r²SCAN+rVV10 run on Mg3CdTe4 (No. 194) finished: K0 = 53 GPa
r²SCAN+rVV10 run on K4NiPtC4 (P-3m1) finished: K0 = 43 GPa